Simulation summary

Task: estimate the r2SCAN, for the best-conducting or the mean polarisation result for Pd3ZnSb8 (space group R-3).
Answer: lowest plasmon energy for the most conductive or the average polarisation 16.01 eV

Task: estimate the r2SCAN result for Heusler Ir2MnAl (space group Fm-3m).
Answer: cell volume per atom 14 Å^3/atom

Task: estimate the HSE06 result for NbSe<sub>2</sub>I<sub>2</sub> (space group C2/m).
Answer: calculated minimum vertical gap between the valence and conduction bands 1.76 eV

Task: estimate the r2SCAN result for TlPbF3 (space group R3c).
Answer: net magnetization 0.0 μ_B/atom

Task: estimate the r2SCAN result for Pb2MgF6 (space group Aea2) (remark: without LO-TO splitting).
Answer: ω<sub>max</sub>(Γ) 499 cm⁻¹

Task: estimate the PBEsol, from the optical spectrum result for LiLu<sub>2</sub>Pd<sub>3</sub> (space group P4/mmm) (wavelength: 633, thickness: 10).
Answer: free-carrier plasma frequency ω<sub>p</sub> 5.09 eV

Q: What does PBEsol, quasi-harmonic to first order give for anatase TiO<sub>2</sub>?
A: The average linear thermal expansion coefficient at 300 K (PBEsol) is 5.8 ppm/°C, the average linear thermal expansion coefficient from 300 to 1000 K calculated with PBEsol is 7.3 ppm/°C, the PBEsol Grüneisen parameter γ at 300 K is 1.14, the PBEsol thermal pressure coefficient at 300 K is 3.11 MPa/K, the coefficient of linear thermal expansion parallel to the a axis at 300 K calculated with PBEsol is 6.8 ppm/°C and the CTE along b at 300 K (PBEsol) is 6.8 ppm/°C.
In the lab, it shows a linear thermal expansion coefficient of 10.2 10⁻⁶/K (anatase, polycrystal) and a linear thermal expansion coefficient of 4.68 10⁻⁶/K (anatase, in the basal plane, 313 K). In the lab, TiO2 (phase not stated) shows a Grüneisen parameter of 1.28.

Task: estimate the PBEsol result for Ca<sub>2</sub>YbGa<sub>2</sub>H<sub>2</sub> (space group I4/mmm).
Answer: phonon-limited resistivity along the most conductive direction at 300 K 27.42 μΩ·cm, electrical resistivity anisotropy ratio (max/min) 7.61, phonon-limited electrical resistivity at 77 K from the Ziman formula 8.61 μΩ·cm, temperature coefficient of resistivity (TCR) due to electron-phonon scattering at 300 K 0.34 % per K, Drude scattering time τ at 300 K 7.6 fs and plasma frequency (PBEsol) 4.08 eV